Measurements on NbC (Fm-3m) find a mean surface energy of 2.35 J/m². The (110) surface of NbC (space group F-43m) (10.2 Å film) was studied in WC (remark: doubtful: it includes the strain energy of another functional's geometry), where its surface energy γ equals 2.2 J m⁻². The (100) surface of Si3C (space group Pmn21) (6.7 Å film) was studied in r2SCAN meta-GGA (remark: doubtful: it includes the strain energy of another functional's geometry), where its surface energy γ equals 1.4 J m⁻². the ordered PbS0.5Se0.5(10-10) surface (space group R-3m, rhombohedral) (thickness t = 4.9 Å) was studied in PET-OMAD-S (machine-learned potential), where its surface energy γ equals 0.3 J m⁻². the Ga2BAs3(11-20) surface (space group P3m1, trigonal) (thickness t = 7.7 Å) was studied in PBE+D3(BJ) (remark: doubtful: it includes the strain energy of another functional's geometry), where its surface energy γ equals 0.7 J m⁻². Within SevenNet-0 (machine-learned potential), the CuMgO2(100) surface (space group Pmn21, orthorhombic) (thickness t = 8.3 Å) is found to have a surface energy γ of 0.9 J m⁻². Within DFT (PBEsol), the Ge2ScSbTe5(010) surface (space group Cm, monoclinic) (thickness t = 5.9 Å) is found to have a surface energy γ of 0.2 J m⁻². the B2 IrY(110) surface (thickness t = 14.3 Å) was studied in DFT (PBEsol), where its surface energy γ equals 1.6 J m⁻². Within DFT (PBE), the Hg2As3I(001) surface (space group C2/c, monoclinic) (thickness t = 12.5 Å) is found to have a surface energy γ of 0.4 J m⁻². Within PET-OMAD-S (machine-learned potential), the (110) surface of Hf3CN2 (space group I4/mmm) (6.9 Å film) is found to have a surface energy γ of 1.6 J m⁻². the Pt3Se2Te4(010) surface (space group Cm, monoclinic) (thickness t = 7.9 Å) was studied in DFT (PBE), where its surface energy γ equals 0.7 J m⁻². Within DFT (PBEsol), the Mg3SSeTe(11-20) surface (space group P3m1, trigonal) (thickness t = 8.5 Å) is found to have a surface energy γ of 0.4 J m⁻². Within DFT-LDA, the (100) surface of BSbO4 (space group I-4) (12.0 Å film) (remark: doubtful: it includes the strain energy of another functional's geometry) is found to have a surface energy γ of 1.3 J m⁻². the Pt2YSi2(100) surface (space group P4/nmm, tetragonal) (thickness t = 8.4 Å) was studied in DFT-LDA (remark: doubtful: it includes the strain energy of another functional's geometry), where its surface energy γ equals 1.6 J m⁻². Within PET-OMat-S (machine-learned potential), the ScBC(11-20) surface (space group P63/mmc, hexagonal) (thickness t = 8.7 Å) is found to have a surface energy γ of 1.9 J m⁻². Within DFT (PBE), the hexagonal rhodium monoboride(10-10) surface (thickness t = 5.8 Å) (remark: doubtful: it includes the strain energy of another functional's geometry) is found to have a surface energy γ of 2.3 J m⁻². Within DFT (PBE), the ordered Ge0.5SiSn0.5C(010) surface (space group Cm, monoclinic) (thickness t = 6.9 Å) is found to have a surface energy γ of 1.2 J m⁻².